Calculated properties

- (010)-oriented PtCoLa2Ge4 surface (Amm2, orthorhombic), 8.6 Å film: r2SCAN work function 3.7 eV
- CuRhIrBa (R3m, rhombohedral): r2SCAN bulk modulus 89 GPa
- Ca2Y4HfTiP8 (C2/m): PET-OMAD-S (machine-learned potential) energy of formation -1.4 eV/atom
- α-nickel molybdate, Zr on the Mo site (ZrMo) (site 2 of 2), 1 in 4: HSE06 lattice constant a 9.622 Å, lattice constant b 8.532 Å, lattice constant c 7.725 Å, mean distance from the doped site to its 4 nearest neighbours 1.991 Å, change in volume per atom -1.375 %
- spinel VMg2O4, Li on the vanadium site (Li_V), 12.5% Li: r2SCAN density of states within about 0.4 eV of the Fermi level 0.248 states/eV per atom, spin polarisation near the Fermi level 88.49 %, net spin moment of the cell 4 μB, largest spin moment on one atom 0.812 μB
- Mg5CaSe6 (P31m, trigonal): HSE06 calculated band gap 3.6 eV
- La2GaTe (R-3m), (11-20) surface, 10.8 Å film: HSE06 (remark: doubtful: it includes the strain energy of another functional's geometry) surface energy 0.9 J/m2
- (100)-oriented NiYb2BaO5 surface (Immm, orthorhombic), 5.5 Å film: LDA (remark: doubtful: it includes the strain energy of another functional's geometry) surface energy 1.6 J/m2
- Li4Sc3InTe8 (C2/m): r2SCAN (remark: doubtful: the gap is so narrow that the bands may be inverted) mean electron mass 0.19 m_e
- chalcopyrite magnesium silicon arsenide (I-42d, tetragonal), Fe on the Si site (FeSi), 1 in 8: PBEsol+U net spin moment of the cell 4 μB, largest spin moment on one atom 3.551 μB
- (110)-oriented AuPd2Hf surface (P4/mmm, tetragonal), 4.8 Å film: r2SCAN mean distance to the nearest neighbour 2.678 Å, distance between the film's outermost nuclei 2.851 Å, shortest distance between two atoms 2.619 Å
- ScHf3N4 (Pm-3m), neutral N vacancy (next to 4 Hf and 2 Sc), 32-atom cell, from the pure elements: SCAN+rVV10 (remark: doubtful: it includes the strain energy of another functional's geometry) defect formation energy 4.5 eV
- (100)-oriented Al2MgGeN4 surface (I-42m, tetragonal), 11.3 Å film: HSE06 ionization energy 6.6 eV
- (110)-oriented AgY3Mg2 surface (P4/mmm, tetragonal), 5.2 Å film: PBEsol work function 3.6 eV
- InGaPSb (I212121), Si substituting for P, 1 in 8: PBEsol substitution energy 1.2 eV
- UGeTe (I4/mmm, tetragonal): HSE06 density of states within about 0.2 eV of the Fermi level 0.217 states/eV per atom, spin polarisation near the Fermi level 18.32 %, largest spin moment on one atom 1.934 μB; vs lab value: ordered moment 1.5 μB (UGeTe type, for U)